First-principles data

pristine W(110), SiH2I2 adsorbed on a full inhibitor layer of aniline (bound by aniline → C6H6N* + ½ H2; 2.7 per nm²), slab cell with a surface area of 1.48 nm² / r2SCAN+rVV10 / shortest distance from the molecule's Si to an inhibitor's C 3.44 Å / height of the precursor Si atom above the topmost heavy atom of the undisturbed layer 0.0 Å / Bader charge of the adsorbate -0.02 e